| compound | system | theory | result |
|---|---|---|---|
| P21/c Hf0.5Zr0.5O2 | clamped to the polar phase's (111) plane at +2% biaxial strain, in its own lowest orientation, one quasi-random Hf16Zr16O64 cell | r2SCAN+rVV10 | Bader charge of Hf (average) 2.72 e; Bader charge of Zr (average) 2.68 e; Bader charge of O (average) -1.35 e |
| O-deficient antipolar orthorhombic (Pbca) HfO2 with 1.56% of the O sites vacant, uncompensated | clamped to the polar phase's (111) plane at +2% biaxial strain, in its own lowest orientation, Hf32O63 cell | r2SCAN+rVV10 | Bader charge of Hf (average) 2.70 e; Bader charge of O (average) -1.37 e |